First-principles data

- bare Mo(110), HfCl4 adsorbed on a full inhibitor layer of aniline (bound by aniline → C6H6N* + ½ H2; 2.6 per nm²), less one molecule per cell,, 1.54 nm² cell: r2SCAN+rVV10 shortest distance from the molecule's Cl to the surface's Mo 2.54 Å, shortest distance from the molecule's Hf to the surface's Mo 2.64 Å, height of the precursor's Hf above the undisturbed layer's top heavy atom 0.1 Å, net Bader charge of the adsorbed molecule -0.86 e